PtS2 [P-3m1, #164], +2% biaxial strain in the (0001) plane, other dimensions held by rVV10 => strain energy 11.34 meV atom⁻¹, avg. in-plane stress (+ = tension) 4.619 GPa
NiCoGeSi [P2_1, #4], +1.2% uniaxial strain along [100] by PET-OMat-S (machine-learned potential) => strain energy 0.807 meV atom⁻¹, uniaxial normal stress (compression negative) 1.769 GPa
PbTaSe2 [P-6m2, #187], -2% uniaxial strain along [11-20] by r2SCAN (remark: doubtful) => strain energy 3.237 meV atom⁻¹
Ti2ZrBa3O9 [P4/mmm, #123], +1.5% biaxial strain in the (100) plane by rigid-ion Morse (force field) => strain energy 5.604 meV atom⁻¹, avg. in-plane stress (+ = tension) 4.304 GPa
ordered Mg0.5Zn0.5O [P3m1, #156], +1.5% biaxial strain in the (0001) plane by PBE+D3 => strain energy 2.688 meV atom⁻¹, avg. in-plane stress (+ = tension) 2.711 GPa
ordered Si0.5Ge0.25Sn0.25 [R3m, #160], -1.5% uniaxial strain along [11-20] by CHGNet 0.3.0 (machine-learned potential) (remark: doubtful: it relaxed to a cell whose proportions differ from the given one's by over 8%) => strain energy 0.396 meV atom⁻¹, uniaxial normal stress (compression negative) -0.246 GPa
MoWPb2O8 [I-4, #82], -1.5% biaxial strain in the (100) plane by PET-OMat-S (machine-learned potential) => strain energy 1.632 meV atom⁻¹, avg. in-plane stress (+ = tension) -1.134 GPa
Hg2Cd4SeS5 [P3m1, #156], +4.5% biaxial strain in the (11-20) plane, other dimensions held by PBE => strain energy 35.60 meV atom⁻¹, avg. in-plane stress (+ = tension) 4.202 GPa
MoNbN2 [P-3m1, #164], -1% biaxial strain in the (10-10) plane by PET-MAD-S 1.6 (machine-learned potential) => strain energy 4.100 meV atom⁻¹, avg. in-plane stress (+ = tension) -6.163 GPa
SnInAu [Cm, #8], +3% biaxial strain in the (001) plane by MACE-MPA-0 (machine-learned potential) => strain energy 9.849 meV atom⁻¹, avg. in-plane stress (+ = tension) 1.951 GPa
rutile TiO2 [P4_2/mnm, #136], +0.75% uniaxial strain along [001] by WC => strain energy 0.670 meV atom⁻¹, uniaxial normal stress (compression negative) 2.809 GPa
In2GaPAs2 [Cm], +2% biaxial strain in the (001) plane, other dimensions held by LDA => strain energy 9.005 meV atom⁻¹, avg. in-plane stress (+ = tension) 2.791 GPa
zinc-blende CuCl, +4.5% uniaxial strain along [110], other dimensions held by PBE => strain energy 7.680 meV atom⁻¹, uniaxial normal stress (compression negative) 2.957 GPa
AlInPAs [R3m, #160], +1% biaxial strain in the (10-10) plane by GFN1-xTB (tight binding) => strain energy 1.320 meV atom⁻¹, avg. in-plane stress (+ = tension) 0.881 GPa
NbTi3C4 [P-43m, #215], +1% uniaxial strain along [110] by GFN1-xTB (tight binding) => strain energy 0.313 meV atom⁻¹, uniaxial normal stress (compression negative) 0.817 GPa
FeCuBaYO5 [P4mm, #99], +2.4% biaxial strain in the (001) plane by CHGNet 0.3.0 (machine-learned potential) => strain energy 11.37 meV atom⁻¹, avg. in-plane stress (+ = tension) 5.281 GPa